1. La₂Pt [Pnma], ISPIN = 1: r2SCAN E_f -0.82 eV per atom
2. Chevrel-type CdMo₆S₈: r2SCAN E_f -0.80 eV per atom
3. Ti₂Cd₃ [P-3m1]: r²SCAN+rVV10 E_f 0.02 eV per atom
4. CsSr₂Pb₃F₁₁ [Cm]: r2SCAN E_f -3.16 eV per atom
5. BaLa2Cu6 [P6/mmm]: r2SCAN E_f -0.09 eV per atom
6. Sc₂NCl₂ [R-3m]: rev-vdW-DF2 E_f -2.21 eV per atom
7. NdRu₃B₂ [P6/mmm]: r2SCAN E_f -0.45 eV per atom
8. Y₂Ni₂I [P-3m1]: r²SCAN+rVV10 E_f -0.68 eV per atom
9. LaRh [Pm-3m]: r²SCAN+rVV10 E_f -0.65 eV per atom; vs measured: LaRh (Cmcm): formation enthalpy -113 kJ/mol (298 K, high temperature calorimetry)
10. BaPd [Pm-3m]: PBE E_f -0.49 eV per atom
11. Pt2Cu [I4/mmm]: PBE E_f -0.09 eV per atom
12. β-pentalithium aluminate: r2SCAN E_f -2.40 eV per atom
13. NiPdO₄ [P2/m]: r²SCAN+rVV10 E_f -0.67 eV per atom
14. KAgF2 [R-3m]: r2SCAN E_f -2.02 eV per atom
15. CoCuGe [P4/nmm]: r2SCAN E_f 0.04 eV per atom
16. LaNi₄In [F-43m]: r2SCAN E_f -0.26 eV per atom